Calculations on LiMgIrSb [F-43m] with DFT-r2SCAN yield a bulk modulus B_0 of 112 GPa.

Calculations on SrCrMoO7 [Aem2] with DFT-r2SCAN yield a bulk modulus B_0 of 22 GPa.